Calculated properties

Mn4Fe3Nb3O20 [Cmmm] by r2SCAN+U → mass per unit volume 5.27 g/cm³
orthorhombic NiBeSi [Pnma], no spin by DFT (r2SCAN) → mass per unit volume 5.24 g/cm³, cohesive energy (E_coh) 4.66 eV atom⁻¹, density of states at the Fermi level 0.137 per eV per atom
TbZnSn [P63mc] by DFT (r2SCAN) → mass per unit volume 8.14 g/cm³, energy above the convex hull of competing phases 87 meV per atom, density of states at the Fermi level 0.50 per eV per atom
triclinic P4S12 [P1] by r2SCAN+D4 → mass per unit volume 1.76 g/cm³, energy above the convex hull of competing phases 118 meV per atom